Simulation summary

formula, symmetry, case, method, remark, calculated VBM–CBM gap [eV]
(100) NbSmNaKO5 surface, "P4/nmm, No. 129", 8.5-Å-thick slab, GGA-PBEsol, doubtful: the gap is so narrow that the bands may be crossed or inverted, 0.0